Computed values

ωB97M-V//PBE0-D3(BJ) predicts that the gas-phase reaction Ni(acnac)2 → Ni(acnac) + acnac (acnac: 4-methylamino-3-penten-2-onato) (remark: not checked against measurements; a ground state's spin is unsure) has a reaction enthalpy for bond cleavage at 298 K of 361.3 kJ/mol, a ΔG (298 K, 1 bar) of 299 kJ/mol, a ΔG (500 K, 1 bar) of 255 kJ/mol and a ΔG (700 K, 1 bar) of 212 kJ/mol. ωB97M-V//PBE0-D3(BJ) predicts that the gas-phase reaction Fe(CO)4(PF3) → Fe(CO)3(PF3) + CO (remark: this method missed its lab check; unsure, as CCSD(T) disagrees) has a reaction enthalpy for bond cleavage at 298 K of 138.5 kJ/mol, a ΔG (298 K, 1 bar) of 86 kJ/mol, a ΔG (500 K, 1 bar) of 51 kJ/mol and a ΔG (700 K, 1 bar) of 15 kJ/mol. r²SCAN-D4//PBE0-D3(BJ) predicts that the gas-phase reaction Ta(NEt)(OH)3 → Ta(NEt)(OH)2 + OH (remark: not checked against measurements) has a reaction enthalpy for bond cleavage at 298 K of 515.1 kJ/mol. ωB97M(2)//PBE0-D3(BJ) predicts that the gas-phase reaction AlMe(OH)2 → Al(OH)2 + Me (remark: not checked against measurements) has a reaction enthalpy for bond cleavage at 298 K of 354.9 kJ/mol. PBE0-D3(BJ) gives the gas-phase reaction Ru(C6H6)(chd) → Ru(chd) + C6H6 (chd: 1,3-cyclohexadiene) (remark: not checked against measurements) a reaction enthalpy for bond cleavage at 298 K of 298.7 kJ/mol and an entropy of reaction at 298 K and 1 bar of 175 J/(mol K). PBE0-D3(BJ) predicts that the gas-phase reaction Ru(guan)3 → Ru(guan)2 + guan (guan: N,N'-diisopropyl-2-dimethylamidoguanidinato) (remark: not checked against measurements) has a reaction enthalpy for bond cleavage at 298 K of 243.8 kJ/mol and an entropy of reaction at 298 K and 1 bar of 259 J/(mol K). ωB97M-V//PBE0-D3(BJ) gives the gas-phase reaction BF(OH)2 → BF(OH) + OH (remark: not checked against measurements) a reaction enthalpy for bond cleavage at 298 K of 622.9 kJ/mol, a ΔG (298 K, 1 bar) of 574 kJ/mol, a ΔG (500 K, 1 bar) of 541 kJ/mol and a ΔG (700 K, 1 bar) of 508 kJ/mol. CCSD(T)//PBE0-D3(BJ) predicts that the gas-phase reaction AsCl2(SH) → AsCl2 + SH (remark: not checked against measurements) has a reaction enthalpy for bond cleavage at 298 K of 238.4 kJ/mol. ωB97M(2)//PBE0-D3(BJ) gives the gas-phase reaction TaCl(NMe2)4 → TaCl(NMe2)3 + NMe2 (remark: not checked against measurements) a reaction enthalpy for bond cleavage at 298 K of 307.7 kJ/mol. ωB97M(2)//PBE0-D3(BJ) gives the gas-phase reaction GaH2(OMe) → GaH2 + OMe (remark: not checked against measurements) a reaction enthalpy for bond cleavage at 298 K of 398.5 kJ/mol. PBE0-D3(BJ) predicts that the gas-phase reaction Mo(SiMe3)F5 → MoF5 + SiMe3 (remark: not checked against measurements) has a reaction enthalpy for bond cleavage at 298 K of 135.2 kJ/mol and an entropy of reaction at 298 K and 1 bar of 190 J/(mol K). CCSD(T)//PBE0-D3(BJ) predicts that the gas-phase reaction TaO(OMe)3 → TaO(OMe)2 + OMe (remark: not checked against measurements) has a reaction enthalpy for bond cleavage at 298 K of 483.5 kJ/mol.